First-principles data

Crystal  Case  Functional  Remark  in-plane surface stress τ in the direction of the 2.95 Å cell vector (positive in tension) [N/m]  Surface stress component perpendicular to the 2.95 Å axis (positive in tension) [N/m]  Absolute in-plane shear surface stress parallel to the 2.95 Å cell edge [N/m]
a free-standing (110) film of 2 cation layers cut from rutile (P42/mnm) TiO2  bare  r²SCAN+rVV10  not checked against measurements  1.65  1.72  0.00